{"compound": "bare Cu(111)", "system": "full inhibitor layer of methanesulfonic acid (bound by MeSO3H → CH3SO3* + ½ H2), 1.48 nm² cell, 5.4 molecules per nm²", "method": "r²SCAN+rVV10", "remark": "this method missed its lab check on layers' densities and losses", "mean per-molecule reaction energy (ΔE) [eV]": -1.23, "ΔE_rxn for re-adsorbing the most weakly bound molecule [eV]": -1.09}
{"compound": "methyl-terminated amorphous SiO2 with residual OH (2.8 Si-CH3 and 1.4 OH per nm²), a model of SiOCH", "system": "full inhibitor layer of aniline (bound by aniline → C6H6N* + H*, opening a bond of the surface), 4.1 molecules per nm² in a 1.45 nm² surface cell", "method": "rev-vdW-DF2//r²SCAN+rVV10", "remark": "r2SCAN+rVV10 missed its lab check on layers' densities and losses; one patch of a glass that a learned potential made; sensitive to the site; the slab may have a lower form; this layer may not form", "mean per-molecule reaction energy (ΔE) [eV]": -0.41}
{"compound": "W(110), with half a layer of O in threefold hollows (2×1)", "system": "full inhibitor layer of (dimethylamino)trimethylsilane (bound by SiMe3(NMe2) → SiC3H9* + C2H6N*), 1.70 nm² cell, 1.2 molecules per nm²", "method": "rev-vdW-DF2//r²SCAN+rVV10", "remark": "r2SCAN+rVV10 missed its lab check on layers' densities and losses; sensitive to the site", "mean per-molecule reaction energy (ΔE) [eV]": -1.57, "ΔE_rxn for re-adsorbing the most weakly bound molecule [eV]": -1.44}
{"compound": "amorphous HfO2 with 6.7 OH per nm²", "system": "full inhibitor layer of hexafluoroacetylacetone (enol) (bound by Hhfac + OH* → C5HO2F6* + H2O), 1.19 nm² cell, 2.5 molecules per nm²", "method": "r²SCAN+rVV10", "remark": "this method missed its lab check on layers' densities and losses; one patch of a glass that a learned potential made", "mean per-molecule reaction energy (ΔE) [eV]": -0.87, "ΔE_rxn for re-adsorbing the most weakly bound molecule [eV]": -0.82}
{"compound": "amorphous MoO3, OH coverage 4.1 nm⁻² (native MoOx model)", "system": "full inhibitor layer of aniline (bound by aniline + OH* → C6H6N* + H2O), 2.7 molecules per nm² in a 1.46 nm² surface cell", "method": "rev-vdW-DF2//r²SCAN+rVV10", "remark": "r2SCAN+rVV10 missed its lab check on layers' densities and losses; one patch of a glass that a learned potential made; this layer may not form", "mean per-molecule reaction energy (ΔE) [eV]": 0.04, "ΔE_rxn for re-adsorbing the most weakly bound molecule [eV]": 0.06}
{"compound": "OH-terminated amorphous Al2O3 (7.2 OH nm⁻²)", "system": "full inhibitor layer of tris(dimethylamino)(methyl)silane (bound by SiMe(NMe2)3 + H* → SiC5H15N2* + C2H7N), 1.8 molecules per nm² in a 1.11 nm² surface cell", "method": "HSE06-D3(BJ)//r²SCAN+rVV10", "remark": "r2SCAN+rVV10 missed its lab check on layers' densities and losses; one patch of a glass that a learned potential made; the full layer is bonded otherwise than a lone molecule; the slab has a lower form", "mean per-molecule reaction energy (ΔE) [eV]": -1.54, "ΔE_rxn for re-adsorbing the most weakly bound molecule [eV]": -1.48}
{"compound": "bare ruthenium(0001)", "system": "full inhibitor layer of isopropanol (bound by iPrOH → C3H7O* + ½ H2), 3.8 molecules per nm² in a 1.57 nm² surface cell", "method": "RPBE//r²SCAN+rVV10", "remark": "r2SCAN+rVV10 missed its lab check on layers' densities and losses", "mean per-molecule reaction energy (ΔE) [eV]": 0.26, "ΔE_rxn for re-adsorbing the most weakly bound molecule [eV]": 0.71}
{"compound": "bare molybdenum(110)", "system": "full inhibitor layer of benzoic acid (bound by PhCOOH → C7H5O2* + ½ H2), 2.0 molecules per nm² in a 1.54 nm² surface cell", "method": "rev-vdW-DF2//r²SCAN+rVV10", "remark": "r2SCAN+rVV10 missed its lab check on layers' densities and losses", "mean per-molecule reaction energy (ΔE) [eV]": -4.29, "ΔE_rxn for re-adsorbing the most weakly bound molecule [eV]": -4.76}
{"compound": "bare TiN(100)", "system": "full inhibitor layer of butanethiol (bound by BuSH → C4H9S* + ½ H2), 1.78 nm² cell, 5.6 molecules per nm²", "method": "optB88-vdW//r²SCAN+rVV10", "remark": "r2SCAN+rVV10 missed its lab check on layers' densities and losses; its electronic state is in doubt", "mean per-molecule reaction energy (ΔE) [eV]": -1.49, "ΔE_rxn for re-adsorbing the most weakly bound molecule [eV]": -1.04}
{"compound": "a-Si3N4 with 4.3 NH2/nm² and 4.3 NH/nm²", "system": "full inhibitor layer of 1,2-ethanedithiol (bound by ethanedithiol + NH2* → C2H5S2* + NH3), 3.4 molecules per nm² in a 1.16 nm² surface cell", "method": "rev-vdW-DF2//r²SCAN+rVV10", "remark": "r2SCAN+rVV10 missed its lab check on layers' densities and losses; one patch of a glass that a learned potential made; the slab has a lower form; this layer may not form", "mean per-molecule reaction energy (ΔE) [eV]": -0.32, "ΔE_rxn for re-adsorbing the most weakly bound molecule [eV]": -0.32}
{"compound": "Cu2O(100) model of the Cu native oxide, with 5.6 bridging OH sites per nm²", "system": "full inhibitor layer of acetylacetone (enol) (bound by Hacac + OH* → C5H7O2* + H2O), 2.8 molecules per nm² in a 1.43 nm² surface cell", "method": "r²SCAN+rVV10", "remark": "this method missed its lab check on layers' densities and losses", "mean per-molecule reaction energy (ΔE) [eV]": -0.35, "ΔE_rxn for re-adsorbing the most weakly bound molecule [eV]": -0.40}